Calculated properties

DFT (r2SCAN) run on AuPt5La6 (C2/m) finished: electrons per atom (filled shells, La 5d) = 2.0, band centre from the Fermi level (filled shells, La 5d) = -2.83 eV, electrons per atom (filled shells, La 4f) = 0.2, band centre from the Fermi level (filled shells, La 4f) = -2.58 eV, electrons per atom (filled shells, Pt 5d) = 9.0, band centre from the Fermi level (filled shells, Pt 5d) = -3.47 eV
DFT (r2SCAN) run on AlCu2YSi (I4mm) finished: colour CIELAB (L*) = 73, colour CIELAB (a*) = 1, colour CIELAB (b*) = 2, colour CIELAB (C*) = 2